Calculated properties

1. bilayer Ruddlesden-Popper Sr$_3$Mo$_2$O$_7$, (001) in-plane biaxial strain of -2%: PET-OMAD-S (machine-learned potential) strain energy 10.91 meV atom⁻¹, mean in-plane normal stress in the tension-positive convention -6.838 GPa
2. tetragonal ZrO$_2$, (001) in-plane biaxial strain of -1.5%: DFT (PBE) strain energy 8.893 meV atom⁻¹, mean in-plane normal stress in the tension-positive convention -8.255 GPa
3. orthorhombic GaAl$_3$As$_4$ (gallium aluminum arsenide) (#38), +3% [100] uniaxial strain: GFN1-xTB (tight binding) strain energy 4.403 meV atom⁻¹, σ$_{uniaxial}$ (tensile > 0) 2.052 GPa
4. In2AlAs2Sb (Imm2), +1.2% biaxial strain in the (010) plane: DFT (PBEsol) strain energy 2.471 meV atom⁻¹, mean in-plane normal stress in the tension-positive convention 1.263 GPa
5. SnGeS$_2$TeSe, sheet, ε$_{yy}$ = +3%, other strain components zero, y in-plane and ⊥ shortest lattice vector: PET-OMAD-S (machine-learned potential) strain energy 6.589 meV atom⁻¹, uniaxial membrane stress (negative in compression) 1.761 N/m
6. caesium hexachloroplatinate (Fm3̄m, No. 225), +1.5% uniaxial strain along [001]: SevenNet-l3i5 (machine-learned potential) strain energy 0.206 meV atom⁻¹, σ$_{uniaxial}$ (tensile > 0) 0.137 GPa
7. rhombohedral Al$_2$CS (#160), +1% [11$\bar{2}$0] uniaxial strain: DFT (PBE) strain energy 0.932 meV atom⁻¹, σ$_{uniaxial}$ (tensile > 0) 1.852 GPa
8. rhombohedral LiAgTa$_2$O$_6$ (lithium silver tantalum oxide) (#146), (0001) in-plane biaxial strain of -3%: MACE-MPA-0 (machine-learned potential) strain energy 16.60 meV atom⁻¹, mean in-plane normal stress in the tension-positive convention -7.841 GPa
9. Ge2Bi2Te5 (Cm), -2.4% biaxial strain in the (001) plane: PET-OMat-S (machine-learned potential) strain energy 9.377 meV atom⁻¹, mean in-plane normal stress in the tension-positive convention -1.828 GPa
10. Co3NiSi8 (R-3m), +1% uniaxial strain along [11-20]: PET-OMAD-S (machine-learned potential) strain energy 0.886 meV atom⁻¹, σ$_{uniaxial}$ (tensile > 0) 2.260 GPa
11. orthorhombic Fe$_3$Pt$_4$Ni$_5$ intermetallic (#47), +2.4% [001] uniaxial strain: EAM (force field) strain energy 1.827 meV atom⁻¹, σ$_{uniaxial}$ (tensile > 0) 2.143 GPa
12. monoclinic Ga$_3$AlN$_4$ (gallium aluminum nitride) (#8), (001) biaxial strain, ε$_∥$ = +3%, ε$_⊥$ = 0: GFN1-xTB (tight binding) strain energy 15.21 meV atom⁻¹, mean in-plane normal stress in the tension-positive convention 5.957 GPa
13. monoclinic LaYRu$_4$Sb$_4$ (lanthanum yttrium ruthenium antimonide) (#12), -0.75% [001] uniaxial strain: MACE-MPA-0 (machine-learned potential) strain energy 0.374 meV atom⁻¹, σ$_{uniaxial}$ (tensile > 0) -0.731 GPa
14. monoclinic NiPtAg$_6$Cu$_8$ intermetallic (#6), (010) in-plane biaxial strain of -1.2%: PET-OMAD-S (machine-learned potential) strain energy 2.820 meV atom⁻¹, mean in-plane normal stress in the tension-positive convention -2.768 GPa
15. Pb3Ti2SnO9 (P4mm), -0.75% biaxial strain in the (001) plane: DFT (r2SCAN) (remark: doubtful: it includes the strain energy of another functional's geometry) strain energy 0.823 meV atom⁻¹
16. WMoN2 (P3m1), +1.5% biaxial strain in the (0001) plane, other dimensions held: PET-MAD-S 1.6 (machine-learned potential) strain energy 9.344 meV atom⁻¹, mean in-plane normal stress in the tension-positive convention 9.616 GPa